Simulation summary

| Compound | Space group | Functional | Volume [Å³/atom] |
|---|---|---|---|
| TlSr<sub>2</sub>RuO<sub>6</sub> | #12 | r²SCAN | 13.6 |
| Sc<sub>6</sub>CoZn<sub>3</sub> | #11 | r²SCAN | 19.0 |
| La<sub>2</sub>Zn<sub>4</sub>InSi<sub>3</sub> | #115 | r²SCAN | 19.7 |
| La<sub>5</sub>Pd<sub>5</sub>Zn<sub>2</sub> | #12 | r²SCAN | 24.2 |
| La<sub>2</sub>IrZn | #11 | r²SCAN | 25.6 |
| Y6Sb5S | C2/m | r²SCAN+rVV10 | 28.1 |
| Sr<sub>3</sub>Mg<sub>7</sub>Pt<sub>4</sub> | #12 | r²SCAN | 22.8 |
| NiCuSn<sub>2</sub> | #51 | r²SCAN | 18.1 |
| Nb<sub>2</sub>CoZn<sub>3</sub> | #194 | r²SCAN | 14.3 |
| CuZnSb | #216 | r²SCAN | 18.5 |
| MoIr2Al8 | Immm | r²SCAN | 15.1 |
| Ba2CoN2 | I4/mmm | r²SCAN | 22.0 |
| SrCuGaGe<sub>2</sub> | #119 | r²SCAN | 19.8 |
| Tl<sub>2</sub>MnGeSe<sub>4</sub> | #121 | r²SCAN+rVV10 | 26.2 |
| C<sub>10</sub>H<sub>17</sub>N<sub>3</sub>O<sub>4</sub> | #4 | r²SCAN+rVV10 | 8.0 |
| SbAsP<sub>2</sub> | #8 | r²SCAN+rVV10 | 23.3 |